m-hafnium(IV) oxide, substitutional carbon on the oxygen site (CO), substitutional on Wyckoff letter e (multiplicity 4), CN(Hf) = 3, CN(O) = 1, overall mean neighbour distance 2.19 Å
functional: HSE06
remark: this charge state isn't settled
distance between C and its nearest neighbor Hf in the -1 charge state: 2.08 Å
off-center displacement of C (charge state -1): 0.21 Å
distance between C and its nearest neighbor Hf in the -2 charge state: 2.01 Å
off-center displacement of C (charge state -2): 0.23 Å